Simulation summary

sigma-5 (310)[001] symmetric tilt grain boundary in fcc Rh with H impurity, 1 solute atom per 0.91 nm² / GGA-PBEsol (remark: the same calculation in r2SCAN missed its lab check) / segregation energy from interstitial solution in bulk rhodium to the energetically most favourable site (negative if bound): -0.34 eV